DFT results

Crystal & Space group & System & Theory & Remark & Result & measured \\
\hline
NbTi3O8 & C222 & +3% shear strain between [100] and [010] & PBE & - & largest local magnetic moment (spin contribution) 0.163 μ_B; strain energy per atom 1.422 meV per atom; stress in shear 1.242 GPa & - \\
H$_{12}$CuSnN$_2$O$_6$ & P$\bar{1}$, triclinic & under biaxial strain of +3% in the (100) plane & HSE06 & - & largest local magnetic moment (spin contribution) 0.703 μ_B & - \\
Y3Fe2Ga9 & C2/m & - & PBE & - & largest local magnetic moment (spin contribution) 1.730 μ_B & - \\
MnLi$_4$F$_8$ & P2, monoclinic & - & r2SCAN & - & largest local magnetic moment (spin contribution) 2.830 μ_B & - \\
CuVCl$_2$F & C2/m, monoclinic & at a pressure of 4.5 GPa & HSE06 & - & largest local magnetic moment (spin contribution) 2.621 μ_B & - \\
SnTi$_2$MnO$_6$ & R3, rhombohedral & - & PBEsol & - & largest local magnetic moment (spin contribution) 4.282 μ_B & - \\
YCeNa$_2$Se$_4$ & C2/m, monoclinic & - & HSE06 & - & largest local magnetic moment (spin contribution) 0.988 μ_B & - \\
Tl6CoO4 & P42/nmc & - & r2SCAN & - & largest local magnetic moment (spin contribution) 2.590 μ_B & - \\
FeMnC$_2$O$_6$ & R$\bar{3}$, rhombohedral & - & AM05+U & - & largest local magnetic moment (spin contribution) 4.668 μ_B & - \\
Ca3CoVO6 & C2/c & - & PBE+U & - & largest local magnetic moment (spin contribution) 2.680 μ_B & - \\
WFe$_6$Ba$_4$O$_{16}$ & C2, monoclinic & - & PBE+U & - & largest local magnetic moment (spin contribution) 4.190 μ_B & - \\
CuBaB$_2$O$_5$ & C2, monoclinic & under biaxial strain of +4.5% in the (001) plane & PBE+D3 & - & largest local magnetic moment (spin contribution) 0.696 μ_B & - \\
LiVF4 & I41md & - & PBEsol & - & largest local magnetic moment (spin contribution) 1.480 μ_B & - \\
Mn$_4$SrAs$_6$ & P$\bar{1}$, triclinic & - & PBE & - & largest local magnetic moment (spin contribution) 2.850 μ_B & - \\
FeCoNa$_2$O$_4$ & P$\bar{3}$m1, trigonal & - & PBE & - & largest local magnetic moment (spin contribution) 3.939 μ_B & - \\
Mn$_3$Sr$_2$F$_{10}$ & C2/m, monoclinic & - & r2SCAN & - & largest local magnetic moment (spin contribution) 4.610 μ_B & - \\
Ni$_4$Nb$_3$B$_7$ & Cmcm, orthorhombic & - & PBE & - & largest local magnetic moment (spin contribution) 0.000 μ_B & - \\
rhombohedral bismuth ferrite & R3c, rhombohedral & under biaxial strain of +3% in the (0001) plane & PBE+U & - & largest local magnetic moment (spin contribution) 4.062 μ_B & unstrained BiFeO3 (R3c): ordered moment 3.8 μB (for Fe, approximate) \\
Ni$_{20}$B$_6$Sn$_3$ & Fm$\bar{3}$m, cubic & - & r2SCAN & - & largest local magnetic moment (spin contribution) 0.054 μ_B & - \\
SnVS$_4$ & P$\bar{3}$m1, trigonal & - & LDA & - & largest local magnetic moment (spin contribution) 0.983 μ_B & - \\
Ti3VO8 & P-4m2 & +1.6% uniaxial strain along [001] & PBE & - & largest local magnetic moment (spin contribution) 0.968 μ_B; strain energy per atom 0.852 meV per atom; uniaxial stress σ (positive in tension) 1.559 GPa & - \\
V$_3$HfO$_8$ & Immm, orthorhombic & at a pressure of 3 GPa & PBE & doubtful & largest local magnetic moment (spin contribution) 1.076 μ_B & - \\
Mn$_2$OSe & P$\bar{4}$m2, tetragonal & under biaxial strain of +2% in the (001) plane & PBEsol & - & largest local magnetic moment (spin contribution) 3.315 μ_B; strain energy per atom 3.897 meV per atom; mean in-plane stress (negative in compression) 2.030 GPa & - \\
CuTeMoO6 & - & sheet & PBEsol & - & largest local magnetic moment (spin contribution) 0.617 μ_B & - \\
K3FeF6 & Fm-3m & - & PBE+rVV10L & - & largest local magnetic moment (spin contribution) 4.161 μ_B & - \\
NdAlO3 & R-3c & on the lattice of LaAlO3 & PBE & - & largest local magnetic moment (spin contribution) 2.833 μ_B & - \\
Co$_3$NbLi$_4$O$_8$ & R$\bar{3}$m, rhombohedral & - & PBE+U & - & largest local magnetic moment (spin contribution) 2.806 μ_B & - \\
HfMo2TiO8 & P2/m & - & HSE06 & - & largest local magnetic moment (spin contribution) 1.070 μ_B & - \\
MnMgCs$_2$F$_6$ & R3m, rhombohedral & - & PBE+U & - & largest local magnetic moment (spin contribution) 4.680 μ_B & - \\
manganese(II) chloride (MnCl$_2$) & P$\bar{3}$m1, trigonal & - & rSCAN & not the ground state & largest local magnetic moment (spin contribution) 4.480 μ_B & - \\
MnCaN$_2$ & P6$_3$/mmc, hexagonal & under biaxial strain of +1.5% in the (11$\bar{2}$0) plane & rSCAN & - & largest local magnetic moment (spin contribution) 3.068 μ_B & - \\
Zn$_7$MnO$_8$ & P3m1, trigonal & - & r2SCAN & - & largest local magnetic moment (spin contribution) 4.460 μ_B & - \\